Computed values

Within r2SCAN ΔSCF, a native gallium interstitial (Ga_i) in InGaZnO4 in P2/m (Ga and Zn ordered in rows, charge +1, on the In site with 6 O at 2.15 to 2.21 Å, atom: Ga with 4 O at 1.91 to 1.99 Å and 1 In at 2.39 Å, part of the defect) (remark: such values missed their lab check, which had only other elements; metastable, as the same atoms form a lower defect) is found to have a ΔEB(Ga 2p) relative to the perfect crystal of -0.12 eV, a Ga 2p BE shift due to initial-state effects, relative to the perfect lattice of 0.62 eV and a final-state contribution to the Ga 2p core-level shift relative to the perfect crystal of -0.74 eV.